Calculated properties

With DFT-HSE06, we obtain for Pt2PTe3 (P-3m1) (remark: doubtful: it includes the strain energy of another functional's geometry) a formation enthalpy of -0.39 eV per atom. Calculations on HfPt2Cu (Pmmn) with DFT-r2SCAN yield a formation enthalpy of -0.94 eV per atom. With MACE-MPA-0 (machine-learned potential), we obtain for Cu3NiTe2Se2 (Cmm2) a formation enthalpy of -0.13 eV per atom. With DFT-r2SCAN, we obtain for FePd2Zn (P4/mmm) (remark: doubtful: it includes the strain energy of another functional's geometry) a formation enthalpy of -0.33 eV per atom. Calculations on triclinic iridium ditelluride with optB88-vdW (remark: doubtful: it includes the strain energy of another functional's geometry) yield a formation enthalpy of -0.09 eV per atom. Calculations on Co3RhPt2Al8 (Cm) with DFT-r2SCAN yield a formation enthalpy of -0.70 eV per atom. Calculations on a two-dimensional crystal of Mo3S5Te (Cm) (1 monolayer) with rVV10 yield a formation enthalpy of -0.74 eV per atom. Calculations on SrFe2ZrO6 (Pmn21) with DFT-PBEsol (remark: not the ground state) yield a formation enthalpy of -2.25 eV per atom. With r²SCAN+SOC, we obtain for Sr2AlGeP (P2_1/m) (remark: doubtful: it includes the strain energy of another functional's geometry) a formation enthalpy of -0.87 eV per atom. Calculations on Y5SbBi4 (Immm) with DFT-HSE06 (remark: doubtful: it includes the strain energy of another functional's geometry) yield a formation enthalpy of -1.20 eV per atom. Calculations on Sb2OSSe (C2/m) with SevenNet-0+D3(BJ) (machine-learned potential) yield a formation enthalpy of -0.67 eV per atom. Calculations on ZrSSe (Cm) with MACE-MPA-0 (machine-learned potential) (remark: doubtful: it includes the strain energy of another functional's geometry) yield a formation enthalpy of -1.43 eV per atom. Calculations on YCuIn (P-62m) with DFT-r2SCAN yield a formation enthalpy of -0.52 eV per atom. Calculations on Ti2NbPd (P4/mmm) with SOGGA (remark: doubtful: it includes the strain energy of another functional's geometry) yield a formation enthalpy of -0.33 eV per atom. Calculations on W2RuNi2Si4 (P3m1) with DFT-r2SCAN yield a formation enthalpy of -0.08 eV per atom. With DFT (LDA), we obtain for W3Al8 (C2/m) a formation enthalpy of -0.18 eV per atom. With PET-MAD-S 1.6 (machine-learned potential), we obtain for SrCaTe4 (P4/nbm) a formation enthalpy of -1.31 eV per atom. With DFT-r2SCAN, we obtain for Ti10TaNb (C2/m) a formation enthalpy of 0.08 eV per atom. With MACE-MPA-0 (machine-learned potential), we obtain for WMo2Ge6 (Fmmm) a formation enthalpy of -0.09 eV per atom. Calculations on MgSc2N (P63/mmc) with DFT (LDA) (remark: doubtful: it includes the strain energy of another functional's geometry) yield a formation enthalpy of -1.21 eV per atom. With DFT-PBEsol, we obtain for Ca3IrAl3Si2 (P-62m) a formation enthalpy of -0.58 eV per atom. With DFT-r2SCAN, we obtain for YCu4 (I4/mmm) a formation enthalpy of -0.12 eV per atom. Calculations on YSc2Al6 (P6/mmm) with DFT (LDA) (remark: doubtful: it includes the strain energy of another functional's geometry) yield a formation enthalpy of -0.51 eV per atom. Calculations on Ba3SiS2O3 (R3m) with DFT-HSE06 yield a formation enthalpy of -2.50 eV per atom.